| Crystal | Space group | Case | Functional | Result |
|---|---|---|---|---|
| ordered Mg0.5Zn0.5O | P-3m1, No. 164 | - | r2SCAN+D3(BJ)-ATM | hole effective mass (harmonic mean over directions) 1.306 m₀ |
| Al2NP | P3m1 | +0.75% biaxial strain in the (0001) plane | GGA-PBEsol | volume 15.1 A^3/atom |
| AlB4P5 | Cm, No. 8 | - | PET-OMat-S (machine-learned potential) | lowest zone-center optical phonon frequency (negative if imaginary) 138.9 cm⁻¹ |
| HfS2 | - | sheet | GGA-PBE | ionization energy 6.40 eV |